{"formula": "L10 manganese aluminum", "xc": "r2SCAN", "net spin moment [μB per atom]": 0.00}
{"formula": "ferrous telluride (FeTe)", "sg": "Amm2, orthorhombic", "lab value": "FeTe (P4/nmm): ordered moment = 2 μB (for Fe, approximate, slightly off-stoichiometric)", "xc": "r2SCAN", "highest magnetic moment on any atom [μB]": 3.12, "magnetization [T]": 0.00, "modulus of the electron spin polarization P(EF) [%]": 0.0, "FM stabilisation energy against the most favourable competing order [meV per magnetic atom]": -100}